First-principles data

formula  system  theory  remark  result
amorphous InGaZnO4 with a low mass density of 5.53 g cm⁻³  96 O atoms, undefected host, quenched structure no. 4  LAK on r2SCAN geometries  such values missed their lab check; a learned potential made the glass  mean absolute C_Q(¹⁷O) (all sites) 3.72 MHz; mean absolute ¹⁷O quadrupolar coupling constant C_Q over the 60 sites coordinated by 3 metal atoms 4.43 MHz; mean absolute ¹⁷O quadrupolar coupling constant C_Q over the 33 sites coordinated by 4 metal atoms 2.48 MHz
amorphous SiO2 with an areal OH density of 4.1 groups/nm²  reaction O-SiHCl2* + H2O → O-SiHCl(OH)* + HCl (co-reactant's ligand exchange; following O-H* + SiHCl3 → O-SiHCl2* + HCl; the grafted Si is bonded to one O of the surface), 1.45 nm² supercell  ωB97M-V//r2SCAN+rVV10 with a CCSD(T) cluster correction  not checked against measurements; one patch of a glass that a learned potential made  adsorption energy before reaction, E(adsorbed) − E(separated) -0.52 eV; reaction energy from separated reactants to separated products -0.26 eV; reaction energy ΔE, separated reactants → adsorbed products (before desorption) -0.59 eV; energy needed to release the adsorbed product into the gas phase 0.33 eV
decomposition of adsorbed COH to adsorbed OH and adsorbed atomic carbon on the Ru(10-15) surface  -  r2SCAN+rVV10//rev-vdW-DF2  not checked against measurements  ΔE of reaction with adsorbates at infinite separation -1.07 eV
H-covered Si(001)-(2×1) with rebonded SB step edges, apart from the reacting sites  reaction H2O(g) → OH* + H* (dissociative adsorption) at the two atoms of the upper terrace's last dimer (bare Si and bare Si), 4.73 nm² supercell  rev-vdW-DF2//r2SCAN+rVV10  not checked against measurements  adsorption energy before reaction, E(adsorbed) − E(separated) -0.59 eV; energy of reaction, from isolated reactants to product -2.47 eV
isolated slab with 8 metal-atom layers built from bulk ferroelectric Pca21 HfO2 in the (011) orientation  polar axis along c, N-for-O substitution on the positive face and H⁺ adsorption on the negative face, 1 of each per 37 Å² cell  r2SCAN+rVV10  not checked against measurements; rough, as the bare film leaves this phase  per-pair energy of placing charges on the bare film's surfaces by reaction with NH3 and elimination of H2O (negative means energetically favourable) 1.952 eV
clean (110) surface of molybdenum  reaction Hf(NMe2)4 → Hf(NMe2)3* + NMe2* (Hf(NMe2)4 = tetrakis(dimethylamido)hafnium) at a full inhibitor layer of butanethiol (bound by BuSH → C4H9S* + ½ H2; 5.9 per nm²), 10 Pa gas pressure, 1.54 nm² cell  transition-state theory on r2SCAN+rVV10  not checked against measurements; a surface atom is drawn up, over an unknown barrier; from a constrained structure, not a true saddle; the final products' energy is unknown; with estimated vibrations  log10 of the net turnover frequency in s⁻¹ at 150 °C, neglecting competing reactions -87.8; log10 of the net turnover frequency in s⁻¹ at 250 °C, neglecting competing reactions -72.2; log10 of the net turnover frequency in s⁻¹ at 350 °C, neglecting competing reactions -61.6